First-principles data

reaction Ru(CH2CHCHCH2)(PhEt)* → Ru(cyclo[C(CH2CH2)CHCHCHCHCH])(CH2CHCHCH2)* + H* on Ru(10-15) precovered with 11.8 H per nm², 1.69 nm² cell, PhEt: ethylbenzene by r²SCAN+rVV10//rev-vdW-DF2 (remark: the same calculation in rev-vdW-DF2 missed its lab check on clean surfaces' barriers) => transition-state level on the energy profile, with the gas-phase reactant as zero -2.39 eV
dissociation of Zn(C2H5)2* into Zn(C2H5)* and C2H5* on the Mo(110) surface precovered with C2H5 at 3.6 nm⁻², periodic surface cell of 1.12 square nanometres by r²SCAN+rVV10//rev-vdW-DF2 (remark: the same calculation in rev-vdW-DF2 missed its lab check on clean surfaces' barriers; the layer rearranges into a higher form than its reference, and a lower one may exist) => transition-state level on the energy profile, with the gas-phase reactant as zero -1.64 eV, difference in gas-referenced transition-state energy between the covered and clean surfaces (covered − clean) 0.29 eV